Calculations on C11H15N5O2 (P-1) with r²SCAN+rVV10 shifted to the HSE06 gap yield a n(0) of 1.72, a high-frequency dielectric constant ε∞ of 2.97, a n(589 nm) of 1.76, a long-wavelength refractive-index anisotropy of 0.310, an optical anisotropy Δn (589 nm) of 0.358 and an Abbe number (νd) of 25.
With r²SCAN shifted to the HSE06 gap, we obtain for NaTiSbO5 (C2/c) a n(0) of 1.85, a high-frequency dielectric constant ε∞ of 3.42, a n(589 nm) of 1.88, a long-wavelength refractive-index anisotropy of 0.070, an optical anisotropy Δn (589 nm) of 0.075 and an Abbe number (νd) of 36.
With r²SCAN shifted to the HSE06 gap, we obtain for HgSc2S4 (Fd-3m) a n(0) of 2.69, a high-frequency dielectric constant ε∞ of 7.26, a n(589 nm) of 2.83, a direct absorption onset at α = 1 μm⁻¹ of 1.15 eV, a calculated excess of the optical onset over the energy gap of 0.03 eV and a direct absorption onset at α = 10 μm⁻¹ of 3.21 eV.
With r²SCAN+U+rVV10 shifted to the HSE06 gap, we obtain for CoPaI6 (P-31m) a n(0) of 2.40, a high-frequency dielectric constant ε∞ of 5.78, a n(589 nm) of 3.25, a long-wavelength refractive-index anisotropy of 0.248, an optical anisotropy Δn (589 nm) of 1.396 and a direct absorption onset at α = 1 μm⁻¹ of 1.60 eV.
Calculations on RbNb3O8 (Pmmn) with r²SCAN shifted to the HSE06 gap yield a n(0) of 1.96, a high-frequency dielectric constant ε∞ of 3.84, a n(589 nm) of 2.01, a long-wavelength refractive-index anisotropy of 0.094, an optical anisotropy Δn (589 nm) of 0.099 and an Abbe number (νd) of 27.
With r²SCAN+rVV10 shifted to the HSE06 gap, we obtain for K3Mg2SnCl9 (P-3m1) a n(0) of 1.76, a high-frequency dielectric constant ε∞ of 3.08, a n(589 nm) of 1.80, a long-wavelength refractive-index anisotropy of 0.027, an optical anisotropy Δn (589 nm) of 0.028 and an Abbe number (νd) of 25.
Calculations on C7H6Cl4N2O2 (Cc) with r²SCAN+rVV10 shifted to the HSE06 gap yield a n(0) of 1.75, a high-frequency dielectric constant ε∞ of 3.07, a n(589 nm) of 1.79, a long-wavelength refractive-index anisotropy of 0.264, an optical anisotropy Δn (589 nm) of 0.304 and an Abbe number (νd) of 23.
Calculations on Ba2BiTcO6 (I4/m) with r²SCAN shifted to the HSE06 gap yield a n(0) of 2.55, a high-frequency dielectric constant ε∞ of 6.50, a n(589 nm) of 2.77, a long-wavelength refractive-index anisotropy of 0.151, an optical anisotropy Δn (589 nm) of 0.065 and a direct absorption onset at α = 1 μm⁻¹ of 1.45 eV.
Calculations on Ca5V3O12Cl apatite with r²SCAN shifted to the HSE06 gap yield a n(0) of 1.91, a high-frequency dielectric constant ε∞ of 3.66, a n(589 nm) of 1.95, a long-wavelength refractive-index anisotropy of 0.018, an optical anisotropy Δn (589 nm) of 0.020 and an Abbe number (νd) of 31.
In experiments on SnS2 (P-3m1), the refractive index is 2.85 (in the basal plane) and the electronic permittivity is 5.7 (along c, infrared reflectivity). With r²SCAN shifted to the HSE06 gap, we obtain for SnS2 (Fd-3m) a n(0) of 2.57, a high-frequency dielectric constant ε∞ of 6.60, a n(589 nm) of 2.74, a direct absorption onset at α = 1 μm⁻¹ of 2.81 eV, a calculated excess of the optical onset over the energy gap of 0.73 eV and a direct absorption onset at α = 10 μm⁻¹ of 3.47 eV.
Experiment gives BaF2 (Fm-3m) an electronic permittivity of 2.09. Experiment gives BaF2 (cubic, Fm-3m) a refractive index of 1.4744 (single crystal, at 589 nm, 298 K). With r²SCAN shifted to the HSE06 gap, we obtain for BaF2 (P63/mmc) a n(0) of 1.59, a high-frequency dielectric constant ε∞ of 2.52, a n(589 nm) of 1.60, a long-wavelength refractive-index anisotropy of 0.028, an optical anisotropy Δn (589 nm) of 0.029 and an Abbe number (νd) of 88.
With r²SCAN+rVV10 shifted to the HSE06 gap, we obtain for K2SnBr4 (P2_12_12) a n(0) of 1.92, a high-frequency dielectric constant ε∞ of 3.69, a n(589 nm) of 2.00, a long-wavelength refractive-index anisotropy of 0.037, an optical anisotropy Δn (589 nm) of 0.044 and an Abbe number (νd) of 15.
Calculations on MgSeO3·6H2O (R3) with r²SCAN+rVV10 shifted to the HSE06 gap yield a n(0) of 1.56, a high-frequency dielectric constant ε∞ of 2.45, a n(589 nm) of 1.58, a long-wavelength refractive-index anisotropy of 0.061, an optical anisotropy Δn (589 nm) of 0.065 and an Abbe number (νd) of 56.
With r²SCAN+U shifted to the HSE06 gap, we obtain for Tl2InMoF6 (Pmmn) a n(0) of 1.89, a high-frequency dielectric constant ε∞ of 3.58, a n(589 nm) of 1.99, a long-wavelength refractive-index anisotropy of 0.099, an optical anisotropy Δn (589 nm) of 0.155 and an Abbe number (νd) of 9.7.
With r²SCAN+rVV10 shifted to the HSE06 gap, we obtain for CsTbZnSe3 (Cmcm) a n(0) of 2.30, a high-frequency dielectric constant ε∞ of 5.29, a n(589 nm) of 2.43, a long-wavelength refractive-index anisotropy of 0.118, an optical anisotropy Δn (589 nm) of 0.151 and an Abbe number (νd) of 13.
Calculations on Cs2O (P-3m1) with r²SCAN+rVV10 shifted to the HSE06 gap yield a n(0) of 2.01, a high-frequency dielectric constant ε∞ of 4.03, a n(589 nm) of 2.15, a long-wavelength refractive-index anisotropy of 0.007, an optical anisotropy Δn (589 nm) of 0.009 and a direct absorption onset at α = 1 μm⁻¹ of 2.81 eV.